At the HSE06 level, substitutional lead on the germanium site (Pb$_{\mathrm{Ge}}$) in Cu$_{2}$CdGeSe$_{2}$Te$_{2}$ [C2] (sublattice concentration 1/4) (remark: doubtful: it includes the strain energy of another functional's geometry) shows a substitution energy of 0.49 eV.